* CsAuThSe3 (space group Cmcm): r2SCAN+rVV10 magnitude of e²qQ/h at the Th site 902 MHz, highest Th NQR frequency 267 MHz
* monoclinic RbHSO4 (rubidium hydrogen sulfate) (space group P2_1/c): DFT (r2SCAN) magnitude of e²qQ/h at the H site 0.174 MHz, highest H NQR frequency 0.137 MHz, V_zz at the S nucleus 5.51 ×10²¹ V/m², electric field gradient asymmetry η at the sulfur nucleus 0.27, magnitude of e²qQ/h at the S site 9.25 MHz, highest S NQR frequency 4.68 MHz